When TiNbRu4 in F-43m is calculated with DFT-PBEsol (remark: doubtful), the near-Fermi-level density of states (DOS, window half-width ≈ 0.2 eV) is 1.181 states/eV per atom.
When ZnGeN2 in R3m, #160 (in the ZnSiN2 lattice) is calculated with DFT-PBEsol, the K0 is 249 GPa.
We ran DFT-PBEsol on Al3P2As in P3m1, #156 and found that its ε(0) is 10.8.
When RuAu4 in R-3m, #166 is calculated with SevenNet-0 (machine-learned potential), the G_Hill is 23.75 GPa, the Hill-averaged Young's modulus is 67.02 GPa, the elastic constant C11 is 212.9 GPa, the elastic constant C12 is 134.3 GPa, the elastic constant C13 is 89.97 GPa and the elastic constant C33 is 133.6 GPa.
We ran DFT-PBEsol on Hf2ZrTiO8 in P2, #3 (uniaxial [001] strain of +0.8%) and found that its strain energy Es is 0.229 meV per atom and its stress along the uniaxial loading direction (positive for tension) is 0.700 GPa.
When CaMgTe2 in P3m1, #156 (biaxially strained by +3.6% in the (0001) plane, cell otherwise fixed) is calculated with PBE0@PBE, the theoretical band gap is 3.45 eV.
We ran DFT-PBE on HfZr2TiN4 in Imm2, #44 (ε_biax = -0.75% in the (001) plane) and found that its mean atomic volume is 11.3 Å3/atom.
We ran GW (G0W0 from PBE) on cubic perovskite SrTiO3 and found that its theoretical band gap is 3.37 eV. Experiment gives it a band gap of 3.2 eV (cubic perovskite).
We ran DFT-PBEsol on zinc-blende InP in F-43m and found that its me* is 0.04 m0. In experiments on it, the electron mass is 0.077 m_e (at Γ).
We ran PET-OMat-S (machine-learned potential) on Li2Ag4ZnPb in R-3m, #166 (remark: without LO-TO splitting) and found that its highest phonon wavenumber at q = 0 (without LO–TO splitting) is 293 1/cm.
We ran DFT-PBE on Pb2LaTaO6 in P4/mmm and found that its formation energy per atom is -1.98 eV/atom.
When HfMoO5 in I4mm is calculated with DFT-PBE, the theoretical Eg (direct) is 0.969 eV.